## bare Cu(111) versus amorphous HfO2 with 6.7 OH per nm², initial uptake of HfCl4 after the inhibitor 2,2,6,6-tetramethyl-3,5-heptanedione (enol) (100 Pa; a full layer wherever it stays), precursor at 10 Pa
transition-state theory on rev-vdW-DF2//r²SCAN+rVV10 (no better than guessing on published processes) results
remark: this method missed its lab check on sticking probabilities; first steps on ideal surfaces, not a film's selectivity; one patch of a glass that a learned potential made; the limits are for a further step that takes 1 s or no time; this approach missed its lab check on selectivity; uptake on Cu(111) may be too high
lower bound on log10 of the ratio of uptake rates, Cu(111) to HfO2, at 150 °C: -0.7
upper bound on log10 of the uptake-rate ratio, Cu(111) to HfO2, at 150 °C: 11.0